Computed values

DFT-r2SCAN run on low-density a-InGaZnO4 (ρ = 5.53 g/cm³), In atom (bonded to 5 O; 3.53 Å from the defect) at interstitial H (charge -1; as a hydroxyl; nearest metals In at 2.6 Å, Ga at 2.6 Å, Ga at 3.1 Å, In at 3.3 Å and Ga at 3.4 Å) (remark: such values missed their lab check, which had only other elements; a learned potential made the glass; metals trap two of the electrons, and in HSE06 such forms are almost never as stable as charge +1) finished: ¹¹⁵In nuclear quadrupole coupling constant (C_Q) = 232 MHz, electric field gradient asymmetry parameter = 0.71